Simulation summary

When pentakis(dimethylamido)tantalum adsorbed on bare W(110) (1.13 nm² cell) is calculated with optB88-vdW//r2SCAN+rVV10 (remark: not checked against measurements; the adsorbed molecule has a nearly broken bond), the non-dissociative adsorption energy (negative if bound) is -1.92 eV.
When 1-hexene adsorbed on bare Ru(0001) slab (surface cell area 1.01 nm²) is calculated with RPBE//r2SCAN+rVV10 (remark: not checked against measurements), the non-dissociative adsorption energy (negative if bound) is -0.04 eV.
We ran optB88-vdW//r2SCAN+rVV10 on MoO2Cl2 adsorbed on a full inhibitor layer of tris(dimethylamino)(methyl)silane (bound by SiMe(NMe2)3 + H* → SiC5H15N2* + C2H7N; 1.4 per nm²) on amorphous SiO2 with 4.1 OH per nm² (1.45 nm² cell) (remark: not checked against measurements; one patch of a glass that a learned potential made; the slab has a lower form) and found that its non-dissociative adsorption energy (negative if bound) is -0.73 eV.
When (cyclopentadienyl)tris(dimethylamido)hafnium adsorbed on a full inhibitor layer of butylphosphonic acid (bound by BuPO3H2 → PC4H10O3* + ½ H2; 5.4 per nm²), less one molecule per cell, on bare Cu(111) slab (surface cell area 1.48 nm²) is calculated with r2SCAN+rVV10 (remark: not checked against measurements; the reference layer relaxed to a lower form), the non-dissociative adsorption energy (negative if bound) is -0.59 eV.
When H2 adsorbed on a full inhibitor layer of acetylacetone (enol) (bound by Hacac + NH2* → C5H7O2* + NH3; 3.4 per nm²) on a-Si₃N₄ with an areal density of 4.3 per nm² for NH₂ and 4.3 per nm² for NH (surface cell area 1.16 nm²) is calculated with HSE06-D3(BJ)//r2SCAN+rVV10 (remark: r2SCAN+rVV10 missed its lab check on layers' densities and losses; one patch of a glass that a learned potential made; the slab has a lower form), the non-dissociative adsorption energy (negative if bound) is -0.09 eV.
When (cyclopentadienyl)tris(dimethylamido)hafnium adsorbed on a full inhibitor layer of isopropanol (bound by iPrOH + OH* → C3H7O* + H2O; 5.0 per nm²), less one molecule per cell, on amorphous HfO₂ film surface with an areal OH density of 6.7/nm² (surface cell area 1.19 nm²) is calculated with ωB97M-V//r2SCAN+rVV10 (remark: not checked against measurements; one patch of a glass that a learned potential made), the non-dissociative adsorption energy (negative if bound) is -0.81 eV.
We ran optB88-vdW//r2SCAN+rVV10 on bis(tert-butylimido)bis(dimethylamido)molybdenum adsorbed on a full inhibitor layer of pyridine (bound by pyridine → C5H4N* + ½ H2; 4.5 per nm²), less one molecule per cell, on bare TiN(100) (1.78 nm² cell) (remark: not checked against measurements) and found that its non-dissociative adsorption energy (negative if bound) is -0.97 eV.
We ran r2SCAN+rVV10 on MoO2Cl2 adsorbed on a full inhibitor layer of (dimethylamino)trimethylsilane (bound by SiMe3(NMe2) → SiC5H14N* + ½ H2; 2.0 per nm²) on bare Mo(110) slab (surface cell area 1.54 nm²) (remark: not checked against measurements) and found that its non-dissociative adsorption energy (negative if bound) is -1.96 eV.
When bis(ethylbenzene)molybdenum adsorbed on amorphous Al2O3 with 7.2 OH per nm² (2.22 nm² cell) is calculated with r2SCAN+rVV10 (remark: not checked against measurements; one patch of a glass that a learned potential made; the slab has a lower form), the non-dissociative adsorption energy (negative if bound) is -1.14 eV.